Crystal  Space group  System  Theory  Result
In3AlAs4  P-43m  F on As's site, an ordered alloy  r²SCAN+rVV10  Bader charge of the F atom (defect charge +2) -0.93 e; Bader charge of the F atom (defect charge 0) -0.95 e
alpha-arsenic telluride  #12  F substituting for Te, 4i Wyckoff site, 3 As neighbours, mean distance 2.82 Å  r²SCAN+rVV10  Bader charge of the F atom (defect charge +1) -0.71 e; Bader charge of the F atom (defect charge -1) -0.73 e